HSE06 predicts that a fluorine-for-oxygen substitution (4-fold site) in Y₂Zr₂O₇ in C2/m (1 of 21 replaced) has a calculated max. energy gap near E_F of 4.231 eV, a calculated electronic gap between occupied and empty levels of 1.259 eV, a total magnetization of the cell of 1 μB and a highest spin moment of any atom of 0.183 μB.